Simulation summary

Within optB88-vdW//rev-vdW-DF2, CH3NH* on N/Ti-terminated TiN(100) (remark: the same calculation in rev-vdW-DF2 missed its lab check) is found to have a formation energy referenced to gas-phase CH4, NH3 and H2 of 0.40 eV.